DFT-r2SCAN gives orthorhombic LaAu₂ in Cmmm, orthorhombic a DOS near E_F (about ±0.4 eV) of 0.693 states/eV per atom.
DFT-PBEsol gives tetragonal La₃Pd₂O₇ in I4/mmm, tetragonal a DOS near E_F (about ±0.4 eV) of 0.184 states/eV per atom.